Computed values

SrCaMg4Ag2 in Pmm2, #25 | hybrid DFT (HSE06) (remark: doubtful: it includes the strain energy of another functional's geometry) | mixing enthalpy with respect to Pmm2 SrCaAg6 and Pmm2 SrCaMg6 -73.60 meV per atom